r2SCAN gives ZrTaSe4 (P2/m, no. 10) a computed bandgap energy of 0.0 eV.
r2SCAN gives MnFeCo2(221) (P4/mmm, no. 123) an electron work function of 4.2 eV.
r2SCAN predicts that Sc2InTe (P6_3/mmc, no. 194) has a V/N of 26 Å^3/atom.
r2SCAN predicts that a dilute O solute in delta-TaN (Fm-3m) has an O_N defect relaxation volume ΔV_rel of 3.6 Å³.
r2SCAN predicts that MgPtP (Pnma, no. 62) (no spin) has a formation energy per atom of -0.7 eV atom⁻¹.
r2SCAN (on a learned potential's structures, which DFT didn't relax again where its forces were small, with any size correction from that potential's own relaxations) predicts that BaLa2PdO5 (P4/mbm, no. 127) (ion: Cu, by: interstitial, directions: 1) has an interstitial Cu migration barrier along the lowest-energy path of 0.848 eV.
HSE06 gives Rb2AgLuF6 (I4/m, no. 87) a computed Eg^dir of 5.19 eV and a computed band gap with SOC of 4.86 eV.
r2SCAN gives Gd2Sn2O7 (Fd-3m) a formation energy per atom of -2.8 eV atom⁻¹.